DFT results

clean monoclinic ZrO2(-111) surface, F atom (in C4F4; bonded to C, and to Zr of the surface) of reacted hexafluorobutadiene (split into C4F4 (on O and Zr) and 2 × F (on Zr)), surface coverage 0.75 nm⁻² | r2SCAN ΔSCF on r2SCAN+rVV10 geometries (remark: not checked against measurements; other products may be lower) | ΔBE F 1s vs. gaseous C4F6 reference (F bonded to C, r(F–C) 1.31 Å): -3.19 eV | initial-state part of the F 1s shift (relative to F bonded to C in gaseous C4F6, F-C 1.31 Å): -1.07 eV | final-state (screening) part of the F 1s shift (relative to F bonded to C in gaseous C4F6, F-C 1.31 Å): -2.12 eV
clean monoclinic HfO2(001) surface, F atom (bonded to W, and to Hf of the surface; F-W 1.96 Å, F-surface Hf 2.36 Å) of intact adsorbed WF6, surface coverage 0.95 nm⁻² | r2SCAN ΔSCF on r2SCAN+rVV10 geometries (remark: not checked against measurements; the surface is metastable, as it has a lower form; at best metastable, as a reacted form is lower; a bond of the surface opens) | ΔBE(F 1s) vs. F bonded to W in WF6(g): -1.67 eV | initial-state contribution to the F 1s core-level shift relative to F bonded to W in gas-phase WF6: -0.37 eV | electronic relaxation part of the fluorine 1s XPS shift, referenced to F attached to W in WF6 vapour: -1.30 eV
adsorbate-free Cu(100), F atom (bonded to 2 Cu of the surface; one of 2 alike) of reacted F2 (split into 2 × F (on Cu)), surface coverage 0.99 nm⁻² | RPBE ΔSCF on r2SCAN+rVV10 geometries (remark: not checked against measurements; other products may be lower) | F 1s XPS BE shift (ref. F bonded to F in F2 gas, adsorbate-free surface WF added): -9.47 eV
bare anatase-phase TiO2 (101) substrate, F atom (bonded to C; one of 5 alike) of intact adsorbed hexafluoroacetylacetone (enol), surface coverage 0.86 nm⁻² | HSE06 ΔSCF on r2SCAN+rVV10 geometries (remark: not checked against measurements; at best metastable, as a reacted form is lower) | F 1s chemical shift relative to F bonded to C in gas-phase Hhfac, mean over 5 alike atoms: -0.83 eV
α-Al2O3 (0001) (hydroxylated, bridging OH: 15.3 nm⁻²), F atom (bonded to P; accepting 2 H bonds from O; one of 4 alike) of intact adsorbed PF5, surface coverage 0.73 nm⁻² | r2SCAN ΔSCF on r2SCAN+rVV10 geometries (remark: not checked against measurements; at best metastable, as a reacted form is lower; a bond of the surface opens) | core-level F 1s binding-energy shift relative to F bonded to P in gaseous PF5, a mean over 5 such atoms: -3.94 eV | initial-state F 1s core-level shift vs. F bonded to P in gas-phase PF5, averaged over 5 such atoms: -2.51 eV | final-state relaxation contribution to the F 1s core-level binding-energy shift vs. gaseous PF5 (F bonded to P, mean over 5 such atoms): -1.43 eV
wurtzite OZn in P63mc, silver atom occupying a zinc lattice site paired with a fluorine atom occupying an oxygen lattice site, charge 0, atom: F with 3 Zn at 2.07 to 2.09 Å and 1 Ag at 2.55 Å, part of the defect | PBEsol ΔSCF on r2SCAN geometries (remark: such values missed their lab check, which had only other elements) | F 1s XPS chemical shift vs. F on the O site (q = +1): -0.61 eV